Calculated properties

Y at the bcc Mo Σ17 (530)[001] symmetric tilt grain boundary, substituting on the most open Mo site, one solute atom per 0.87 nm²; r²SCAN (remark: this method missed its lab check); segregation energy from a substitutional site in bulk Mo (negative if bound) -1.41 eV
3C-SiC, substitutional Pt on the Si site (Pt_Si), 3C polytype, charge +1, spin 1/2, about C1 symmetry, nucleus: Si with 4 C at 1.88 to 1.90 Å, 3.15 Å from the atom with the most spin; r²SCAN on HSE06 geometries; net spin on the atom (in its Voronoi cell) 0.015 electrons
gas-phase dissociative electron attachment e⁻ + SbCl3(PMe3) → SbCl2(PMe3) + Cl⁻; CCSD(T)//ωB97X-D3(BJ) (remark: not checked against measurements); thermochemical threshold energy at 0 K -0.23 eV
P replacing Ni at the coincident-site interface formed by Si-terminated NiSi2(111) and Si-terminated 3C-SiC(111), one solute atom per 1.13 nm², matched at 9:13 surface cells, rotated by 13.9°, SiC strained by 2.9% and 2.9%; RPBE (remark: not checked against measurements; an idealized interface, with no sites tried inside the SiC); segregation energy from a substitutional site in bulk NiSi2 (negative if bound) (most stable site) -1.00 eV
conversion of [SiH2(OH)(BH3)]⁻ and S(O)2(OH)(OOH) to [SiH2(OH)(OBH3)]⁻ and H2SO4 in water, undissociated molecules at 1 mol/L in pure water, no explicit solvent; ωB97M-V/C-PCM//B3LYP-D4 (remark: checked against only a few measurements); Gibbs energy of reaction at 25 °C -496.9 kJ/mol
one Cl atom on free-standing monolayer h-BN with a six-atom hole (one ring); RPBE-D3(0) on r²SCAN+rVV10 geometries (remark: barely checked against measurements); binding energy (at its deepest site, against the free atom, positive if bound) 3.69 eV; energy relative to ½ Cl2 (at its deepest site) -2.39 eV; energy relative to an adatom on the pristine sheet (at its deepest site) -3.07 eV
N vacancy close to the GaN(0001)/Al2O3 interface, 1.5 Å into the GaN from interface 1, the Ga face, (0001), of GaN against Al2O3; HSE06 (remark: one site in one model; a metastable level; the defect moves or rebonds away from this site; includes a wider rearrangement of the stack; a lower state of another sort isn't counted; this method missed its lab check); transition level above valence band of GaN (+3/+2) 2.05 eV
a-GeSe2, reaction Ge-Se + NH3 → Ge-NH2 + H-Se of one molecule with one Ge-Se bond, at one 2.4 Å bond picked for a low product, with the attacked Ge bonded to 4 Se, and the leaving Se to 1 Se and 1 Ge at an angle of 108° to the bond; r²SCAN+rVV10 (remark: a learned potential made the glass; the highest of 2 saddles; a higher saddle may lie on the way); zero-point correction to the transition-state energy (relative to the free gas and the empty glass) 0.10 eV
clean anatase TiO2(101), Mo atom (bonded to 6 F, and to O of the surface) of intact adsorbed MoF6, coverage 0.86 per nm²; HSE06 ΔSCF on r²SCAN+rVV10 geometries (remark: not checked against measurements; at best metastable, as a reacted form is lower; less sure, as electrons probably drifted into a level that the hole pulls down; less sure for a transition metal in a compound); core-level Mo 3d5/2 binding-energy shift (relative to Mo bonded to 6 F in gaseous MoF6) -3.21 eV
Al vacancy near the SiO2/Al0.25Ga0.75N interface, polar faces of Al0.25Ga0.75N, 3.1 Å into the Al0.25Ga0.75N from interface 1, the metal face, (0001), of Al0.25Ga0.75N against SiO2, at a site bonded to 4 N, Fermi level at the VBM of Al0.25Ga0.75N, against fcc Al; HISS (remark: one site in one model; the defect moves or rebonds away from this site; not converged with the cell's size; a hybrid's energy for a metal is a doubtful reference; not checked against measurements); formation energy (charge +3) 6.07 eV
gaseous Sr(O2CH)2, name: bis(formato)strontium; binary-encounter-Bethe (BEB) theory on Hartree-Fock orbitals with an ωB97M-V threshold (remark: not checked against measurements); total electron-impact ionization cross section at 12 eV 0.112 Å²; total electron-impact ionization cross section at 15 eV 1.02 Å²
NiSi in Pnma, orthorhombic, As-F complex (substitutional As and off-center substitutional F on two Si sites), MnP type structure, 96-site supercell, 3.00 Å apart, on lattice sites 2.65 Å apart, sharing no host neighbours, F beside 3 Ni; RPBE on rescaled r²SCAN geometries (remark: not checked against measurements; may include binding to the vacancy beside F; the interaction reaches far, so further shells and periodic images may matter); binding energy (positive if they attract) 0.296 eV